- Rb₂Li₂GeS₄ [C2/c, no. 15]: r2SCAN+rVV10 average volume per atom 25 Å^3/atom
- TiW₂Cr [F4̄3m, no. 216]: DFT (r2SCAN) average volume per atom 15 Å^3/atom
- La4N2Se3 [Pnma]: r2SCAN+rVV10 average volume per atom 25 Å^3/atom
- AgAl(SeO₃)₂ [Pna2₁, no. 33]: DFT (r2SCAN) average volume per atom 13 Å^3/atom
- Ba₂Ca₇ [P3̄1m, no. 162]: DFT (r2SCAN) average volume per atom 48 Å^3/atom
- Au₄Bi [Imma, no. 74]: DFT (r2SCAN) average volume per atom 20 Å^3/atom
- Mn₉Co₄Ga₁₁ [Cm, no. 8]: DFT (r2SCAN) average volume per atom 14 Å^3/atom
- Ag₄PdF₇ [P1, no. 1]: DFT (r2SCAN) average volume per atom 14 Å^3/atom
- CsRbK₂OBr₂ [I4mm, no. 107]: r2SCAN+rVV10 average volume per atom 33 Å^3/atom
- Cs₃Pb₂CuCl₉ [P3̄m1, no. 164]: r2SCAN+rVV10 average volume per atom 30 Å^3/atom
- Gd₂RuPt [P4/mmm, no. 123]: DFT (r2SCAN) average volume per atom 21 Å^3/atom
- Sr₂PdAuAl₄ [Amm2, no. 38]: DFT (r2SCAN) average volume per atom 23 Å^3/atom
- Y₆AuTe₂ [Pnma, no. 62]: r2SCAN+rVV10 average volume per atom 28 Å^3/atom
- Rb₄InSbBr₁₂ [P4/mmm, no. 123]: r2SCAN+rVV10 average volume per atom 33 Å^3/atom
- K₂Li₂ZrO₄ [C2/m, no. 12]: DFT (r2SCAN) average volume per atom 13 Å^3/atom
- V2GaN [R3m]: DFT (r2SCAN) average volume per atom 12 Å^3/atom